Q: What does r²SCAN+rVV10 give for the reaction OH* + HCOOH → O2CH* + H2O (surface group's replacement) on β-Ga2O3(010), hydroxylated, terminal OH 5.8 nm⁻², bridging OH 5.8 nm⁻² (1.37 nm² cell)?
A: The formed Ga-O bond length in the final state (FS) is 2.12 Å.

Q: What does r²SCAN+rVV10 give for the reaction O-H* + GaMe3 → O-GaMe2* + CH4 (first ligand exchange) on hydroxylated α-Al2O3(0001), with 5.1 terminal OH and 5.1 bridging OH per nm² (1.37 nm² cell)?
A: The equilibrium length of the product's newly created Ga-O bond is 2.03 Å.

Task: estimate the r²SCAN+rVV10 result for the reaction Ga-O-H* + GaMe3 → Ga-O-GaMe2* + CH4 (next cycle's ligand exchange; following O-H* + GaMe3 → O-GaMe2* + CH4 and then O-GaMe2* + H2O → O-GaMe(OH)* + CH4 and then O-GaMe(OH)* + H2O → O-Ga(OH)2* + CH4; the grafted Ga is bonded to one O and one OH of the surface) on (101) face of α-cristobalite (SiO2) bearing 4.9 single silanols (≡Si–OH) per square nanometre (1.63 nm² cell) (remark: the starting surface has a lower form).
Answer: equilibrium length of the product's newly created Ga-O bond 1.83 Å